gallium zinc oxide (amorphous, 5 Ga per 1 Zn), Ga atom (bonded to 4 O; 3.77 Å from the defect) at an O vacancy (charge +2; the missing O was bonded to 3 Ga; nearest metals Ga at 1.8 Å, Ga at 2.4 Å, Ga at 2.6 Å, Ga at 2.9 Å and Ga at 3.3 Å) / r²SCAN (remark: not checked against measurements; a learned potential made the glass; includes a lasting rearrangement of the glass; without the cell's charged background, about 0.2 eV higher per unit of positive charge; with the core hole its sign may differ) / Ga 1s binding energy shift without final-state effects, relative to the Ga average in the defect-free film: 0.01 eV / initial-state contribution to the Ga 1s binding energy shift, referenced to the same atom with no defect present: -0.23 eV
amorphous Ga-Zn oxide (Ga:Zn = 2:1), Ga atom (neighbours O at 1.83, 1.84, 1.88 and 1.92 Å; nearest metal Ga at 3.09 Å; 2.63 Å from the defect) at an O vacancy (charge +2; the missing O was bonded to 2 Ga and 1 Zn; nearest metals Ga at 2.3 Å, Ga at 2.5 Å, Ga at 2.6 Å, Zn at 3.1 Å and Ga at 3.4 Å) / r²SCAN (remark: not checked against measurements; a learned potential made the glass; without the cell's charged background, about 0.2 eV higher per unit of positive charge; with the core hole its sign may differ) / Ga 1s binding energy shift without final-state effects, relative to the Ga average in the defect-free film: 0.46 eV / initial-state contribution to the Ga 1s binding energy shift, referenced to the same atom with no defect present: 0.49 eV